Computed values

According to r²SCAN+rVV10 shifted to the HSE06 gap, C2H10Li2N2O8S2 (C2/c) has an onset of direct absorption at 1 per μm of 8.37 eV, a calculated onset above band gap of 0.56 eV, an onset of direct absorption at 10 per μm of 9.53 eV, a direct absorption at 589 nm of 0.00 per μm and an efficiency of an ideal solar cell 0.5 μm thick by direct absorption of 0.0 %.
According to r²SCAN+rVV10 shifted to the HSE06 gap, orthorhombic C<sub>10</sub>H<sub>8</sub>Cl<sub>2</sub>MnN<sub>2</sub> (#50) has an onset of direct absorption at 1 per μm of 3.09 eV, a calculated onset above band gap of 0.30 eV, an onset of direct absorption at 10 per μm of 5.05 eV, a direct absorption at 589 nm of 0.00 per μm and an efficiency of an ideal solar cell 0.5 μm thick by direct absorption of 1.7 %.
According to r²SCAN+rVV10 shifted to the HSE06 gap, triclinic C<sub>6</sub>H<sub>14</sub>Cl<sub>5</sub>MoN<sub>2</sub>O<sub>2</sub> (#2) has an onset of direct absorption at 1 per μm of 3.69 eV, a calculated onset above band gap of 0.71 eV, an onset of direct absorption at 10 per μm of 4.56 eV, a direct absorption at 589 nm of 0.00 per μm and an efficiency of an ideal solar cell 0.5 μm thick by direct absorption of 1.1 %.
According to r²SCAN shifted to the HSE06 gap, tetragonal Li<sub>2</sub>NpF<sub>8</sub> (#139) has an onset of direct absorption at 1 per μm of 4.47 eV, a calculated onset above band gap of 1.31 eV, an onset of direct absorption at 10 per μm of 4.73 eV, a direct absorption at 589 nm of 0.00 per μm and an efficiency of an ideal solar cell 0.5 μm thick by direct absorption of 0.6 %.
According to r²SCAN+rVV10 shifted to the HSE06 gap, orthorhombic RbTlCu<sub>2</sub>Cl<sub>4</sub> (#23) has an onset of direct absorption at 1 per μm of 4.26 eV, a calculated onset above band gap of 0.25 eV, an onset of direct absorption at 10 per μm of 4.32 eV, a direct absorption at 589 nm of 0.00 per μm and an efficiency of an ideal solar cell 0.5 μm thick by direct absorption of 0.0 %.
At the r²SCAN+rVV10 shifted to the HSE06 gap level, monoclinic Sn<sub>2</sub>OF<sub>2</sub> (#12) shows an onset of direct absorption at 1 per μm of 3.44 eV, a calculated onset above band gap of 0.32 eV, an onset of direct absorption at 10 per μm of 3.54 eV, a direct absorption at 589 nm of 0.00 per μm and an efficiency of an ideal solar cell 0.5 μm thick by direct absorption of 1.4 %.
At the r²SCAN shifted to the HSE06 gap level, trigonal LiSrAlF<sub>6</sub> (lithium strontium hexafluoroaluminate) (#163) shows an onset of direct absorption at 1 per μm of 10.00 eV, a calculated onset above band gap of 0.25 eV, an onset of direct absorption at 10 per μm of 10.45 eV, a direct absorption at 589 nm of 0.00 per μm and an efficiency of an ideal solar cell 0.5 μm thick by direct absorption of 0.0 %.
At the r²SCAN+rVV10 shifted to the HSE06 gap level, rhombohedral ZnSiF<sub>6</sub>·6H<sub>2</sub>O (#148) shows an onset of direct absorption at 1 per μm of 8.19 eV, a calculated onset above band gap of 0.79 eV, an onset of direct absorption at 10 per μm of 9.97 eV, a direct absorption at 589 nm of 0.00 per μm and an efficiency of an ideal solar cell 0.5 μm thick by direct absorption of 0.0 %.
According to r²SCAN shifted to the HSE06 gap, α-zinc molybdenum oxide has an onset of direct absorption at 1 per μm of 5.19 eV, a calculated onset above band gap of 0.08 eV, an onset of direct absorption at 10 per μm of 5.34 eV, a direct absorption at 589 nm of 0.00 per μm and an efficiency of an ideal solar cell 0.5 μm thick by direct absorption of 0.0 %.
At the r²SCAN+U shifted to the HSE06 gap level, BiMnTeO6 (P21/c) shows an onset of direct absorption at 1 per μm of 2.98 eV, a calculated onset above band gap of 0.07 eV, an onset of direct absorption at 10 per μm of 3.29 eV, a direct absorption at 589 nm of 0.00 per μm and an efficiency of an ideal solar cell 0.5 μm thick by direct absorption of 3.6 %.
According to r²SCAN+rVV10 shifted to the HSE06 gap, triclinic C<sub>14</sub>H<sub>12</sub>O<sub>5</sub> (#2) has an onset of direct absorption at 1 per μm of 3.62 eV, a calculated onset above band gap of 0.06 eV, an onset of direct absorption at 10 per μm of 3.69 eV, a direct absorption at 589 nm of 0.00 per μm and an efficiency of an ideal solar cell 0.5 μm thick by direct absorption of 0.8 %.
According to r²SCAN shifted to the HSE06 gap, CsTl(SeO4)2 (R-3) has an onset of direct absorption at 1 per μm of 4.38 eV, a calculated onset above band gap of 0.51 eV, an onset of direct absorption at 10 per μm of 4.92 eV, a direct absorption at 589 nm of 0.00 per μm and an efficiency of an ideal solar cell 0.5 μm thick by direct absorption of 0.0 %.